Simulation summary

r2SCAN+rVV10 gives the etch step *GeF + *O + HF(g) + HF(g) → *GeF-F + *O-H + HF(g) (HF splitting its H-F bond over GeF and O, with a second HF as the proton's relay) on fluorinated rutile GeO2(110), with 5.6 terminal F and 5.6 bridging F per nm² (1.07 nm² cell) (remark: other bonds change too; sensitive to the slab's thickness) a Ge-F distance at the transition state (a bond that the reaction forms) of 1.90 Å, a F-H distance at the transition state (a bond that the reaction forms) of 1.05 Å, a O-H distance at the transition state (a bond that the reaction forms) of 1.19 Å, a F-H distance at the transition state (a bond that the reaction breaks, shorter of two) of 1.22 Å, a F-H distance at the transition state (a bond that the reaction breaks, longer of two) of 1.28 Å and a lower bound on the transition state's imaginary frequency of 642 cm-1. r2SCAN+rVV10 gives the etch step (*Ge)GeH(OH)2 + HF(g) → *GeH + GeHF(OH)2(g) (HF breaking the last Ge-Ge back bond) on H-Ge(111) surface with each top Ge atom singly terminated (lateral cell size: 1.25 nm²) a Ge-F distance at the transition state (a bond that the reaction forms) of 2.09 Å, a Ge-H distance at the transition state (a bond that the reaction forms) of 1.76 Å, a F-H distance at the transition state (a bond that the reaction breaks) of 1.34 Å, a Ge-Ge distance at the transition state (a bond that the reaction breaks) of 2.85 Å and a lower bound on the transition state's imaginary frequency of 872 cm-1.